DFT results

When orthorhombic Cs2K2ZrSe4 in C222 is calculated with TPSS (remark: doubtful: it includes the strain energy of another functional's geometry), the formation energy is -1.32 eV/atom.

When hexagonal Zr2CoAs2 in P6_3/mmc is calculated with DFT-LDA, the formation energy is -1.05 eV/atom.